Simulation summary

## tetragonal CaPbTi₂O₆ (I4̄2m)
MS2 results
calculated lowest direct band-gap energy E_dir: 2.114 eV

## TaNbSe5 (Pmm2)
PBE0@PBE results
calculated lowest direct band-gap energy E_dir: 2.322 eV